Al at the (11-23)[1-100] symmetric tilt grain boundary in hcp Ru, one solute atom per 0.83 nm² by RPBE (remark: the same calculation in r2SCAN missed its lab check) → impurity segregation energy from substitutional solution in bulk ruthenium, energetically most favourable site (negative if bound) -0.75 eV